PBEsol ΔSCF on r²SCAN+rVV10 geometries gives an F atom (bonded to Si; F-Si 1.63 Å) of intact adsorbed SiF4 on bare monoclinic-phase ZrO$_2$ ($\bar{1}$11) substrate (adsorbate coverage of 0.75 per nm²) (remark: not checked against measurements; at best metastable, as a reacted form is lower) a core-level F 1s binding-energy shift (relative to F bonded to Si in gaseous SiF4) of -4.06 eV.

PBEsol ΔSCF on r²SCAN+rVV10 geometries gives an F atom (bonded to 2 Hf of the surface; F-surface Hf 2.05 to 2.19 Å) of reacted ClF3 (split into ClF (on O) and 2 × F (on Hf)) on bare monoclinic-phase HfO$_2$ (001) substrate (adsorbate coverage of 0.95 per nm²) (remark: not checked against measurements; the surface is metastable, as it has a lower form; other products may be lower) a core-level F 1s binding-energy shift (relative to F bonded to Cl in gaseous ClF3, a mean over 3 such atoms) of -2.01 eV.

r²SCAN ΔSCF on r²SCAN+rVV10 geometries predicts that an F atom (bonded to Ti, and to Ti of the surface; one of 2 alike) of intact adsorbed TiF4 on clean (001) face of TiSi$_2$ in the C54 structure (adsorbate coverage of 0.64 per nm²) (remark: not checked against measurements; the thin slab distorts; the surface is metastable, as it has a lower form) has a core-level F 1s binding-energy shift (relative to F bonded to Ti in gaseous TiF4, after adding the adsorbate-free surface's work function) of -4.26 eV, an initial-state part of the F 1s shift (relative to F bonded to Ti in gaseous TiF4, after adding the adsorbate-free surface's work function) of -1.33 eV and a final-state (screening) part of the F 1s shift (relative to F bonded to Ti in gaseous TiF4, after adding the adsorbate-free surface's work function) of -2.93 eV.

HSE06 ΔSCF on r²SCAN geometries predicts that the scandium-fluorine pair (Sc$_\text{Hf}$–F$_\text{O}$) in ordered Hf$_{0.5}$Zr$_{0.5}$O$_2$ in Pc (polar orthorhombic phase, Hf and Zr in alternate (001) planes, charge -2, on the O site with 2 Zr at 2.04 to 2.16 Å and 1 Hf at 2.13 Å, atom: F with 2 Zr at 2.20 to 2.25 Å, 1 Sc at 2.27 Å and 6 O at 2.53 to 2.83 Å, part of the defect) (remark: such values missed their lab check, which had only other elements) has a core-level F 1s binding-energy shift (relative to F on O's site at charge +1) of -0.96 eV.

PBEsol ΔSCF on r²SCAN+rVV10 geometries predicts that an F atom (in F5Ta; bonded to Ta; F-Ta 1.83 Å) of reacted TaF5 (turned into ClF5Ta (with Cl from the slab, on Si)) on Si(100)-(2×1) with the dangling bond of every dimer atom saturated by one Cl (adsorbate coverage of 0.85 per nm²) (remark: not checked against measurements; other products may be lower) has a core-level F 1s binding-energy shift (relative to F bonded to Ta in gaseous TaF5, a mean over 5 such atoms) of -1.29 eV.

r²SCAN ΔSCF on r²SCAN+rVV10 geometries predicts that an F atom (bonded to Ta, and to Ir of the surface; one of 2 alike) of intact adsorbed TaF5 on Ir(111) surface with a 1/4 ML (2×2) oxygen overlayer in fcc hollow sites (adsorbate coverage of 0.98 per nm²) (remark: not checked against measurements; a bond of the surface opens) has a core-level F 1s binding-energy shift (relative to F bonded to Ta in gaseous TaF5, a mean over 5 such atoms, after adding the adsorbate-free surface's work function) of -3.78 eV, an initial-state part of the F 1s shift (relative to F bonded to Ta in gaseous TaF5, a mean over 5 such atoms, after adding the adsorbate-free surface's work function) of -0.84 eV and a final-state (screening) part of the F 1s shift (relative to F bonded to Ta in gaseous TaF5, a mean over 5 such atoms, after adding the adsorbate-free surface's work function) of -2.94 eV.

RPBE ΔSCF on r²SCAN+rVV10 geometries predicts that an F atom (bonded to C, and to Ru of the surface) of intact adsorbed CH3F on Ru(0001), with a quarter layer of O in hcp hollows (2×2) (coverage 0.99 per nm²) (remark: not checked against measurements) has a core-level F 1s binding-energy shift (relative to F bonded to C in gaseous CH3F, after adding the adsorbate-free surface's work function) of -1.38 eV.

PBEsol ΔSCF on r²SCAN geometries predicts that F on O's site next to a vacancy of O in ZrSiO4 in I41/amd (charge +1, atom: F with 1 Si at 1.78 Å and 2 Zr at 2.28 to 2.48 Å, part of the defect) (remark: such values missed their lab check, which had only other elements) has a core-level F 1s binding-energy shift (relative to F on O's site at charge +1) of -1.06 eV.